Simulation summary

gas-phase dissociative electron attachment e⁻ + CH2=CMeCOOMe → CH3C(CH2)C(O)OCH2⁻ + H, parent molecule: methyl methacrylate
functional: PBE0-D3(BJ)//ωB97X-D3(BJ)
remark: not checked against measurements
0 K thermochemical limit for the reaction: 3.47 eV